Al4 Nb2 Sc1 (I4/mmm), lattice parameters set to LuNb2Al4 values / PBEsol+U / density of states within about 0.2 eV of the Fermi energy 0.489 states/eV per atom
C7 Ge8 Si1 (P3m1), at 1 GPa / GFN1-xTB (tight binding) / volume per atom 14 Å3/atom